DFT results

| Compound | Case | Method | Remark | Result |
|---|---|---|---|---|
| amorphous SiO2 with 4.1 OH per nm² | tetrakis(dimethylamido)hafnium adsorbed on a full inhibitor layer of benzotriazole (bound by benzotriazole + OH* → C6H4N3* + H2O; 2.1 per nm²), 1.45 nm² cell, gas at 10 Pa | transition-state theory on ωB97M-V//r2SCAN+rVV10 | not checked against measurements; one patch of a glass that a learned potential made; the slab has a lower form; with estimated vibrations | log10 of the equilibrium fractional coverage by the intact molecule, ignoring reactions (250 °C) -6.4 |
| bare Ru(0001) slab | tricarbonyl(trimethylenemethane)ruthenium adsorbed on a full inhibitor layer of 1-hexyne (bound by BuCCH → C6H9* + ½ H2; 6.3 per nm²), less one molecule per cell,, 1.57 nm² surface unit cell, gas-phase pressure of 10 Pa | transition-state theory on optB88-vdW//r2SCAN+rVV10 | not checked against measurements; with estimated vibrations | log10 of the equilibrium fractional coverage by the intact molecule, ignoring reactions (250 °C) -9.0 |
| amorphous HfO2 with 6.7 OH per nm² | (cyclopentadienyl)tris(dimethylamido)hafnium adsorbed on a full inhibitor layer of CF3COOH (bound by CF3COOH + OH* → C2O2F3* + H2O; 4.2 per nm²), 1.19 nm² cell, gas at 10 Pa | transition-state theory on optB88-vdW//r2SCAN+rVV10 | not checked against measurements; one patch of a glass that a learned potential made; with estimated vibrations | log10 of the equilibrium fractional coverage by the intact molecule, ignoring reactions (250 °C) -6.5 |
| amorphous TiO2 with 4.1×10¹⁴ OH/cm² | bis(ethylcyclopentadienyl)ruthenium adsorbed on a full inhibitor layer of 3-hexyne (bound by hexyne + H* → C6H11*; 2.7 per nm²), less one molecule per cell,, 1.46 nm² surface unit cell, gas-phase pressure of 10 Pa | transition-state theory on HSE06-D3(BJ)//r2SCAN+rVV10 | not checked against measurements; one patch of a glass that a learned potential made; with estimated vibrations | log10 of the equilibrium fractional coverage by the intact molecule, ignoring reactions (250 °C) -3.9 |
| bare W(110) slab | bis(tert-butylimido)bis(dimethylamido)molybdenum adsorbed on a full inhibitor layer of butanal (bound by butanal → C4H7O* + ½ H2; 4.0 per nm²), less one molecule per cell,, 1.48 nm² surface unit cell, gas-phase pressure of 10 Pa | transition-state theory on optB88-vdW//r2SCAN+rVV10 | not checked against measurements; with estimated vibrations | log10 of the equilibrium fractional coverage by the intact molecule, ignoring reactions (250 °C) -4.4 |
| amorphous Al2O3 with 7.2×10¹⁴ OH/cm² | isopropoxodimethylaluminium adsorbed on a full inhibitor layer of acetylacetone (enol) (bound by Hacac + OH* → C5H7O2* + H2O; 3.6 per nm²), 1.11 nm² surface unit cell, gas-phase pressure of 10 Pa | transition-state theory on optB88-vdW//r2SCAN+rVV10 | not checked against measurements; one patch of a glass that a learned potential made; the slab has a lower form; with estimated vibrations | log10 of the equilibrium fractional coverage by the intact molecule, ignoring reactions (250 °C) -0.9 |
| bare Cu(111) slab | MoCl5 adsorbed on a full inhibitor layer of ethanol (bound by EtOH → C2H5O* + ½ H2; 4.7 per nm²), 1.48 nm² surface unit cell, gas-phase pressure of 10 Pa | transition-state theory on optB88-vdW//r2SCAN+rVV10 | not checked against measurements; the inhibitors move aside, over an unknown barrier; with estimated vibrations | log10 of the equilibrium fractional coverage by the intact molecule, ignoring reactions (400 °C) 0.0 |
| bare Mo(110) slab | tetrakis(dimethylamido)hafnium adsorbed on a full inhibitor layer of pyridine (bound by pyridine → C5H4N* + ½ H2; 4.6 per nm²), 1.54 nm² surface unit cell, gas-phase pressure of 10 Pa | transition-state theory on r2SCAN+rVV10 | not checked against measurements; with estimated vibrations | log10 of the equilibrium fractional coverage by the intact molecule, ignoring reactions (250 °C) -9.4 |
| bare (100) face of TiN | methoxytrimethylsilane adsorbed, 1.16 nm² surface unit cell, gas-phase pressure of 10 Pa | transition-state theory on r2SCAN+rVV10 | not checked against measurements | log10 of the equilibrium fractional coverage by the intact molecule, ignoring reactions (250 °C) -5.2 |
| bare Pt(111) slab | tetrakis(dimethylamido)hafnium adsorbed on a full inhibitor layer of ethanol (bound by EtOH → C2H5O* + ½ H2; 4.2 per nm²), less one molecule per cell,, 1.67 nm² surface unit cell, gas-phase pressure of 10 Pa | transition-state theory on optB88-vdW//r2SCAN+rVV10 | not checked against measurements; with estimated vibrations | log10 of the equilibrium fractional coverage by the intact molecule, ignoring reactions (250 °C) -4.0 |
| amorphous WO3 with 4.1 OH per nm² (a model of tungsten's native oxide) | MoO2Cl2 adsorbed on a full inhibitor layer of bis(dimethylamino)dimethylsilane (bound by SiMe2(NMe2)2 + 2 H* → SiC4H13N* + C2H7N; 2.0 per nm²), 1.46 nm² cell, gas at 10 Pa | transition-state theory on HSE06-D3(BJ)//r2SCAN+rVV10 | not checked against measurements; one patch of a glass that a learned potential made; other bonds change too; with estimated vibrations | log10 of the equilibrium fractional coverage by the intact molecule, ignoring reactions (400 °C) -7.1 |
| bare Si0.5Ge0.5(100) in the p(2×2) buckled-dimer reconstruction | GeH4 adsorbed, 1.22 nm² surface unit cell, gas-phase pressure of 10 Pa | transition-state theory on r2SCAN+rVV10 | not checked against measurements; one random arrangement of the alloy | log10 of the equilibrium fractional coverage by the intact molecule, ignoring reactions (250 °C) -6.6 |
| amorphous Si3N4 film surface with NH2 and NH site densities of 4.3 and 4.3 nm⁻², respectively | dichlorobis(cyclopentadienyl)hafnium adsorbed on a full inhibitor layer of acetic acid (bound by AcOH + NH2* → C2H3O2* + NH3; 4.3 per nm²), less one molecule per cell,, 1.16 nm² surface unit cell, gas-phase pressure of 10 Pa | transition-state theory on rev-vdW-DF2//r2SCAN+rVV10 | not checked against measurements; one patch of a glass that a learned potential made; the slab has a lower form; with estimated vibrations | log10 of the equilibrium fractional coverage by the intact molecule, ignoring reactions (250 °C) -5.7 |
| hydroxylated monoclinic ZrO2(-111), with 4.5 bridging OH per nm² | MoO2Cl2 adsorbed on a full inhibitor layer of acetylacetone (enol) (bound by Hacac + OH* → C5H7O2* + H2O; 3.0 per nm²), less one molecule per cell,, 1.33 nm² cell, gas at 10 Pa | transition-state theory on optB88-vdW//r2SCAN+rVV10 | not checked against measurements; the reference layer relaxed to a lower form; with estimated vibrations | log10 of the equilibrium fractional coverage by the intact molecule, ignoring reactions (400 °C) -4.8 |
| amorphous MoO3 with 4.1 OH per nm² (a model of molybdenum's native oxide) | tricarbonyl(trimethylenemethane)ruthenium adsorbed on a full inhibitor layer of 3-hexyne (bound by hexyne + H* → C6H11*; 2.7 per nm²), 1.46 nm² cell, gas at 10 Pa | transition-state theory on rev-vdW-DF2//r2SCAN+rVV10 | not checked against measurements; one patch of a glass that a learned potential made; with estimated vibrations | log10 of the equilibrium fractional coverage by the intact molecule, ignoring reactions (250 °C) -9.9 |
| Cu2O(100) with bridging OH at an areal density of 5.6/nm², standing in for copper's native oxide | tricarbonyl(1,3-cyclohexadiene)ruthenium adsorbed, 1.43 nm² surface unit cell, gas-phase pressure of 10 Pa | transition-state theory on HSE06-D3(BJ)//r2SCAN+rVV10 | not checked against measurements | log10 of the equilibrium fractional coverage by the intact molecule, ignoring reactions (250 °C) -6.2 |
| Si(100)-2×1:Cl, with a single Cl on every dimer atom | Mo(CO)6 adsorbed, 1.18 nm² surface unit cell, gas-phase pressure of 10 Pa | transition-state theory on ωB97M-V//r2SCAN+rVV10 | not checked against measurements | log10 of the equilibrium fractional coverage by the intact molecule, ignoring reactions (250 °C) -9.8 |
| bare RuO2(110) | aniline adsorbed, 1.18 nm² cell, gas at 10 Pa | transition-state theory on optB88-vdW//r2SCAN+rVV10 | not checked against measurements; its electronic state is in doubt; r2SCAN+rVV10's magnetism here may be an artefact | log10 of the equilibrium fractional coverage by the intact molecule, ignoring reactions (250 °C) 0.0 |